DFT results

sodium scandium titanium sulfide (Na2Sc2TiS6) in C2/m
functional: r²SCAN shifted to the HSE06 gap
refractive index at long wavelengths: 2.55
electronic permittivity: 6.49
refractive index at 589 nm: 2.97
birefringence at long wavelengths: 0.336
birefringence at 589 nm: 0.665
onset of direct absorption at 1 per μm: 2.29 eV

alpha-BiI
functional: r²SCAN+rVV10 shifted to the HSE06 gap
refractive index at long wavelengths: 3.14
electronic permittivity: 9.88
refractive index at 589 nm: 3.84
birefringence at long wavelengths: 0.304
birefringence at 589 nm: 0.349
onset of direct absorption at 1 per μm: 1.28 eV

potassium terbium oxide (KTbO2) in R-3m
functional: r²SCAN shifted to the HSE06 gap
refractive index at long wavelengths: 1.81
electronic permittivity: 3.29
refractive index at 589 nm: 1.84
birefringence at long wavelengths: 0.077
birefringence at 589 nm: 0.083
Abbe number: 41

NaTiIO6 in P-31c
functional: r²SCAN shifted to the HSE06 gap
refractive index at long wavelengths: 1.92
electronic permittivity: 3.68
refractive index at 589 nm: 1.97
birefringence at long wavelengths: 0.175
birefringence at 589 nm: 0.196
Abbe number: 27

SrAt2·2H2O in C2/c
functional: r²SCAN shifted to the HSE06 gap
refractive index at long wavelengths: 2.03
electronic permittivity: 4.13
refractive index at 589 nm: 2.11
birefringence at long wavelengths: 0.029
birefringence at 589 nm: 0.031
Abbe number: 17

Y3CuSiSe7 in P63
functional: r²SCAN shifted to the HSE06 gap
refractive index at long wavelengths: 2.75
electronic permittivity: 7.56
refractive index at 589 nm: 2.98
birefringence at long wavelengths: 0.069
birefringence at 589 nm: 0.108
onset of direct absorption at 1 per μm: 2.91 eV

tantalum iridium gallium antimonide (Ta2Ir2GaSb) in I-42d
functional: r²SCAN shifted to the HSE06 gap
refractive index at long wavelengths: 3.94
electronic permittivity: 15.6
refractive index at 589 nm: 4.77
birefringence at long wavelengths: 0.005
birefringence at 589 nm: 0.078
onset of direct absorption at 1 per μm: 1.85 eV

LiCuPu2O2Se2 in P-4m2
functional: r²SCAN shifted to the HSE06 gap
refractive index at long wavelengths: 2.75
electronic permittivity: 7.54
refractive index at 589 nm: 4.07
birefringence at long wavelengths: 0.083
birefringence at 589 nm: 0.174
onset of direct absorption at 1 per μm: 1.96 eV

Pb2MgTeO8 in Cmmm
functional: r²SCAN shifted to the HSE06 gap
refractive index at long wavelengths: 2.17
electronic permittivity: 4.70
refractive index at 589 nm: 2.40
birefringence at long wavelengths: 0.091
birefringence at 589 nm: 0.201
onset of direct absorption at 1 per μm: 2.03 eV

PbFePuO6 in P-31c
functional: r²SCAN+U shifted to the HSE06 gap
refractive index at long wavelengths: 2.50
electronic permittivity: 6.23
refractive index at 589 nm: 3.04
birefringence at long wavelengths: 0.137
birefringence at 589 nm: 0.190
onset of direct absorption at 1 per μm: 2.12 eV

Al2(SO4)(OH)3Cl·6H2O in C2/c
functional: r²SCAN+rVV10 shifted to the HSE06 gap
refractive index at long wavelengths: 1.53
electronic permittivity: 2.34
refractive index at 589 nm: 1.54
birefringence at long wavelengths: 0.008
birefringence at 589 nm: 0.008
Abbe number: 80

NaBaSbS3 in P21/c
functional: r²SCAN+rVV10 shifted to the HSE06 gap
refractive index at long wavelengths: 2.34
electronic permittivity: 5.49
refractive index at 589 nm: 2.52
birefringence at long wavelengths: 0.168
birefringence at 589 nm: 0.234
onset of direct absorption at 1 per μm: 2.76 eV

SrScCmO4 in Cmc21
functional: r²SCAN shifted to the HSE06 gap
refractive index at long wavelengths: 2.02
electronic permittivity: 4.09
refractive index at 589 nm: 2.06
birefringence at long wavelengths: 0.051
birefringence at 589 nm: 0.052
Abbe number: 35

C13H11BrN2O3S in P21
functional: r²SCAN+rVV10 shifted to the HSE06 gap
refractive index at long wavelengths: 1.93
electronic permittivity: 3.73
refractive index at 589 nm: 2.07
birefringence at long wavelengths: 0.151
birefringence at 589 nm: 0.214
Abbe number: 5.9

Se in C2/c
functional: r²SCAN+rVV10 shifted to the HSE06 gap
refractive index at long wavelengths: 3.06
electronic permittivity: 9.36
refractive index at 589 nm: 3.37
birefringence at long wavelengths: 1.000
birefringence at 589 nm: 1.216
onset of direct absorption at 1 per μm: 1.19 eV
experimental value: Se (amorphous): electronic permittivity = 6.6 (298 K); Se (amorphous, glassy): refractive index = 2.78 (at 589.3 nm); Se (trigonal, P3121): size of the birefringence = 1.04

C6H8ClNO in P21/c
functional: r²SCAN+rVV10 shifted to the HSE06 gap
refractive index at long wavelengths: 1.73
electronic permittivity: 3.01
refractive index at 589 nm: 1.77
birefringence at long wavelengths: 0.221
birefringence at 589 nm: 0.248
Abbe number: 27